Computed values

At the GAM level, the (110) facet of ordered MgS0.5Se0.5 [I-42d, No. 122] (12.3 Å film) shows an E_vac − E_VBM of 5.97 eV.
According to PBEsol, the (100) facet of ordered CdSe0.4Te0.6 [Imm2, No. 44] (6.7 Å film) has an E_vac − E_VBM of 5.39 eV.
At the HSE06+D3(BJ) level, a sheet of ZrPtSe2Te2 [Cm, No. 8] (2 layers) (remark: doubtful) shows an E_vac − E_VBM of 5.31 eV.
According to rMS-RPBEl, a sheet of AuCoF6 [P-1, No. 2] (2 layers) has an E_vac − E_VBM of 8.17 eV.
At the HSE06 level, Br_I in a sheet of CaI2 (1 in 24) shows an E_vac − E_VBM of 7.47 eV.
At the r2SCAN level, the (100) surface of Pb3SeTe2 [Pmmn] (8.9 Å film) shows an E_vac − E_VBM of 4.84 eV.
According to PBEsol, the (001) surface of Sc4OsCl4 [C2/c] (12.1 Å film) has an E_vac − E_VBM of 3.38 eV.
According to TASK, the (001) facet of CsBeF3 [P2_12_12_1, No. 19] (6.5 Å film) has an E_vac − E_VBM of 7.47 eV.
At the PBEsol level, the (001) facet of Al2MoO6 [P4_2/mnm, No. 136] (17.1 Å film) shows an E_vac − E_VBM of 5.22 eV.
At the r2SCAN level, a (010) film of BaSi2 (about 8 Å thick) shows an E_vac − E_VBM of 3.51 eV.
According to HISS, the (100) facet of ordered Cs0.6Rb0.4I [C2/m, No. 12] (7.6 Å film) has an E_vac − E_VBM of 5.65 eV.
At the PBEsol level, the (11-20) surface of CsRbZn2P2 [P-3m1] (6.1 Å film) shows an E_vac − E_VBM of 3.51 eV.
At the r2SCAN level, the (110) surface of K2GeF6 [Fm-3m] (11.6 Å film) shows an E_vac − E_VBM of 9.07 eV.
At the HSE06 level, the (010) facet of Ag2HgSiS3Se [Cm, No. 8] (11.8 Å film) shows an E_vac − E_VBM of 6.50 eV.
At the PBEsol level, Te_Se in a sheet of ordered HfS1.5Se0.5 (1 in 6) shows an E_vac − E_VBM of 5.86 eV.
At the r²SCAN+D3(BJ) level, a sheet of ReSTe [P-1, No. 2] (2 layers) shows an E_vac − E_VBM of 5.17 eV.
At the r2SCAN level, the (010) surface of CsLiCu2Br4 [I222] (12.5 Å film) shows an E_vac − E_VBM of 5.42 eV.
According to HSEsol, a (001) film of GaBr2 (about 10 Å thick) has an E_vac − E_VBM of 7.31 eV.
According to PBEsol, the (11-20) facet of Sn2GeSe3 [P3m1, No. 156] (8.2 Å film) has an E_vac − E_VBM of 4.67 eV.
According to PBEsol, the (010) facet of Al2O3 [C2/c, No. 15] (11.5 Å film) has an E_vac − E_VBM of 7.10 eV.
At the r2SCAN level, the (11-20) facet of Rb2LiCoCl6 [P-3m1, No. 164] (6.8 Å film) shows an E_vac − E_VBM of 6.49 eV.
According to HISS, the (010) facet of arsenopyrite-type FeAsSe (8.7 Å film) has an E_vac − E_VBM of 4.84 eV.
At the HISS level, the (110) surface of Sc4SbBi3 [P2/c] (10.6 Å film) shows an E_vac − E_VBM of 4.39 eV.
According to HSE06, the (110) facet of TlInF3 [C2/m, No. 12] (4.2 Å film) has an E_vac − E_VBM of 7.03 eV.